First-principles data

[r2SCAN+rVV10] Rh3TlPbS2 in R-3m: net spin moment = 0.00 Bohr magnetons per atom
[r2SCANh] Sr3TiO5 in P4/ncc: net spin moment = 0.00 Bohr magnetons per atom